Calculated properties

| Formula | System | Method | Remark | Result |
|---|---|---|---|---|
| SiCl2F2* ⟶ SiCl2F* + F* at the Si-terminated (011) facet of IrSi (lattice constants b < a < c) | - | rev-vdW-DF2 | this method missed its lab check; further bonds break past the saddle | barrier height from the adsorbed reactant to the transition state 0.80 eV; transition-state energy referenced to the vapor-phase reactant 0.42 eV |
| Ta(NMe2)5 adsorbed on bare CoSi2(111), ending in a Si-Co-Si trilayer | coverage 0.91 per nm², intact | r2SCAN+rVV10 | at best metastable, as a reacted form is lower in r2SCAN+rVV10 | deformation energy of the surface 0.18 eV; adsorbate deformation energy 1.71 eV; adsorbate-surface interaction energy E_int at the adsorbed geometry -2.94 eV; E_ads,nl (nonlocal dispersion part of the adsorption energy) -1.00 eV |
| rutile cell of 8 TiO2 formula units with 2 Ti replaced with Y and 1 O atom removed | most energetically favorable configuration examined, (101) film epitaxially constrained to the RuO2 lattice, symmetry P1, ideal rutile parent-cell axes | LDA | the same calculation in PBEsol on the r2SCAN+rVV10 structure missed its lab check; the rutile cell is partly reconstructed | electronic contribution to the permittivity along a 5.83; high-frequency dielectric constant along b 5.78; clamped-ion dielectric constant in the c direction 6.16 |
| gas-phase reaction Cr(CO)5(CNMe) → Cr(CO)5 + CNMe | CNMe: methyl isocyanide | a collision-limit estimate on PBE0-D3(BJ) | not checked against measurements | upper-limit estimate of log10(k∞ / s⁻¹) at T = 200 °C -3.4; upper-limit estimate of log10(k∞ / s⁻¹) at T = 300 °C 0.4; upper-limit estimate of log10(k∞ / s⁻¹) at T = 400 °C 3.1 |
| *AlCl3 → *AlCl2 + *Cl over Mo(111) | - | rev-vdW-DF2 | it probably has a faster way to split | d(Al–Cl) at the transition state for the bond being cleaved 2.57 angstrom; modulus of the imaginary harmonic frequency of the transition structure on a rigid slab 39 cm⁻¹; Bader charge on the adsorbate in the transition state (net) -0.71 e; E_ZPE(TS) − E_ZPE(IS) -0.01 eV |
| hydroxylated α-quartz SiO2(0001) surface with a geminal silanol density of 9.7 OH/nm² | etch step (*O)2SiF2 + HF(g) → (*O)SiF3 + *OH (HF breaking the Si-O back bond), surface area of 1.44 nm² per cell | HSE06-D3(BJ)//r2SCAN+rVV10 | r2SCAN+rVV10 missed its lab check on barriers; a higher saddle may lie on the way | activation energy Ea, referenced to the adsorbed state 1.58 eV; apparent activation barrier relative to the separated reactants 0.95 eV; Ea,rev 0.98 eV |
| the reaction HI* → H* + I* on Al/Rh-terminated RhAl(110) | - | rev-vdW-DF2 | this method missed its lab check; the saddle is mainly another motion than the bond's breaking | barrier height from the adsorbed reactant to the transition state 0.01 eV; transition-state energy referenced to the vapor-phase reactant -0.64 eV |
| baddeleyite (ZrO2) | Os(Zr), net spin moment: 1 μB for charge -3, 0 μB for charge -4, metastable defect configuration for charge -4 | HSE06 | one charge is never the lowest (negative U); it has rearranged away from the named sites; such energies were too low in their lab check | vertical defect-to-conduction-band transition energy, initial charge -4 0.93 eV |